| formula | symmetry | method | energy of mixing ΔE<sub>mix</sub> (reference states: AlAs and AlN, both in space group F-43m) [meV/atom] |
|---|---|---|---|
| Al<sub>4</sub>AsN<sub>3</sub> | P-43m, No. 215 | DFT-LDA | 368.9 |